We ran HSE06 hybrid DFT on tetragonal BaC4O4 [I4/mcm, tetragonal] (window: 120 400) (remark: with a line 99% as strong at 165 cm⁻¹) and found that its position of the strongest Raman peak between 120 and 400 cm⁻¹ (HSE06) is 132 cm-1.
When tetragonal Zn2GeSe4 [I-42m, tetragonal] (window: 120 400) is calculated with HSE06 hybrid DFT (remark: with a line 93% as strong at 134 cm⁻¹), the position of the strongest Raman peak between 120 and 400 cm⁻¹ (HSE06) is 212 cm-1.